Calculated properties

Formula, Symmetry, System, Method, Remark, Result, measured
strontium molybdate (100) surface, Cmcm, film thickness 11.4 Å, vdW-DF-cx, -, electron affinity 3.33 eV, -
K3AgAu2As2, C2/m, -, r²SCAN, -, electron effective mass 0.26 m_e, -
VNiGe (010) surface, P21/m, film thickness 10.1 Å, HSE, -, work function 4.62 eV, -
BaSr2Zr2PbO9, P3m1, -, HSE, -, formation energy -2.86 eV/atom, -
AgCuSn, F-43m, "In substituting for Ag, 1 in 8", DFT-LDA, doubtful: it includes the strain energy of another functional's geometry, substitution energy -0.45 eV, -
Mn2GaGe (110) surface, I4mm, film thickness 7.7 Å, GGA-PBEsol, doubtful, surface energy 1.81 J/m2, -
Ti2Ag (101) surface, I4/mmm, film thickness 14.1 Å, HISS, doubtful: it includes the strain energy of another functional's geometry, surface energy 2.15 J/m2, -
Ca2Zn2SiGe, P-6m2, "neutral Ca vacancy, 24-atom cell, from the pure elements", r2SCAN+SOC, -, formation energy 3.58 eV, -
thortveitite-type scandium pyrogermanate, -, -, HSE, -, calculated widest gap near the Fermi level 6.361 eV; calculated gap between filled and empty levels 6.361 eV, -
La2NiGaSi2, Imm2, "(100) surface, 4.1 Å film", HSE, -, calculated band gap 0.00 eV, -
V4MoIr5 (101) surface, P4/mmm, film thickness 8.1 Å, r²SCAN, -, calculated band gap 0.00 eV, -
CaAuAl, P-62m, -, GGA-PBEsol, -, lowest optical phonon at the zone centre (negative if imaginary) 63.69 cm⁻¹, -
CaAu2Si2, -, "(100) slab, approximately 11 Å thick", r²SCAN, -, density of states within about 0.2 eV of the Fermi level 0.371 states/eV per atom, -
MgZn5SeTe5, P1, "Hg incorporated on the Zn sublattice (Hg_Zn) (site 1 of 5), on 1 of 10 sublattice sites", optPBE-vdW, doubtful: it includes the strain energy of another functional's geometry, substitution energy 0.96 eV, -
Co2NiAl5, R-3m, "Hg incorporated on the Al sublattice (Hg_Al) (site 3 of 3), 20% Hg-doped", LAK, -, density of states within about 0.4 eV of the Fermi level 0.507 states/eV per atom; spin polarisation near the Fermi level -43.60 %; net spin moment of the cell 4.443 μB; largest spin moment on one atom 1.887 μB, -
barium cobaltite (010) surface, Cmcm, film thickness 9.6 Å, HSE, -, magnetic moment 0.60 μB/atom, -
VP2O7, P1, "neutral O vacancy (site 1 of 4), 40-atom cell, from the pure elements", r²SCAN, -, formation energy 2.67 eV, -
Tl3SbAs2Te6, C2/m, -, SOGGA, -, energy of mixing from TlAsTe2 and TlSbTe2 in the R-3m structure 4.656 meV/atom, -
IrSn, P-3m1, -, optB88-vdW, -, density of states within about 0.4 eV of the Fermi level 0.432 states/eV per atom, -
Sc5Ge3, P63/mcm, -, LAK, -, density of states within about 0.4 eV of the Fermi level 0.536 states/eV per atom, -
Al2B5N5As2, R3m, -, GFN1-xTB (tight binding), -, density of states within about 0.4 eV of the Fermi level 0.092 states/eV per atom, -
ordered Hg0.4Zn0.6Te, R3m, -, PET-OMAD-S (machine-learned potential), -, volume 30.6 Å³/atom, -
BaCuSeF, P4/nmm, -, GGA-PBEsol, -, calculated band gap 1.33 eV, "band gap 3.0 eV (P4/nmm, 298 K, bulk, undoped)"
Ti3Ta3Ge4, C2, "neutral Ge on the Ta site (Ge_Ta) (6-fold site), 30 atoms per supercell, pure elements as reference", HSE, doubtful: it includes the strain energy of another functional's geometry, formation energy 3.57 eV, -